{"formula": "Ge₇Si₄C", "sg": "#8", "case": "neutral Ge on the Si site (site 4 of 4), 36-atom cell, from the pure elements", "xc": "HSE06 hybrid DFT", "remark": "doubtful: it includes the strain energy of another functional's geometry", "defect formation energy [eV]": 0.00}
{"formula": "AlGaBeTe₄", "sg": "#82", "case": "neutral Ga on the Al site, 35-atom cell, from the pure elements", "xc": "PET-OMat-S (machine-learned potential)", "defect formation energy [eV]": 0.28}
{"formula": "Ni₂PtFe", "sg": "#123", "case": "neutral Pt monovacancy, 32-atom cell, from the pure elements", "xc": "MACE-MPA-0 (machine-learned potential)", "defect formation energy [eV]": 2.19}
{"formula": "Ta3W2N5", "sg": "P-6m2", "case": "neutral N vacancy (site 1 of 3), 40-atom cell, from the pure elements", "xc": "r2SCAN+SOC", "remark": "doubtful", "defect formation energy [eV]": 1.63}
{"formula": "Fe₂ScYCGe₂", "sg": "#8", "case": "neutral interstitial Y, 28-atom cell, from the pure elements", "xc": "DFT-LDA", "remark": "doubtful: it includes the strain energy of another functional's geometry", "defect formation energy [eV]": 2.83}
{"formula": "SnHfS₂Te₂", "sg": "#156", "case": "neutral Te on the S site (next to 3 Hf), 24-atom cell, from the pure elements", "xc": "HSE06+D3(BJ)", "remark": "doubtful: it includes the strain energy of another functional's geometry", "defect formation energy [eV]": 1.22}
{"formula": "Y₈GeSe₃S₃", "sg": "#166", "case": "neutral interstitial S, 30-atom cell, from the pure elements", "xc": "WC", "remark": "doubtful: it includes the strain energy of another functional's geometry", "defect formation energy [eV]": -4.68}
{"formula": "MgLa9Sn2", "sg": "P4/mmm", "case": "neutral La vacancy (site 4 of 4), 24-atom cell, from the pure elements", "xc": "DFT (PBEsol)", "defect formation energy [eV]": 1.39}
{"formula": "Ga₄Ru₄Ca₃", "sg": "#217", "case": "neutral Ca on the Ru site, 33-atom cell, from the pure elements", "xc": "HSE06 hybrid DFT", "remark": "doubtful: it includes the strain energy of another functional's geometry", "defect formation energy [eV]": 1.55}
{"formula": "MgScNi4", "sg": "F-43m", "case": "neutral Mg vacancy, 24-atom cell, from the pure elements", "xc": "DFT-LDA", "remark": "doubtful: it includes the strain energy of another functional's geometry", "defect formation energy [eV]": 2.29}
{"formula": "Cr₅CsSe₈", "sg": "#12", "case": "neutral Se monovacancy (site 4 of 4), 28-atom cell, from the pure elements", "xc": "DFT (PBEsol)", "remark": "doubtful: it relaxed to a cell whose proportions differ from the given one's by over 8%", "defect formation energy [eV]": 2.48}
{"formula": "Hg₃As₂Cl₂", "sg": "#2", "case": "neutral As monovacancy, 35-atom cell, from the pure elements", "xc": "rVV10", "defect formation energy [eV]": 1.07}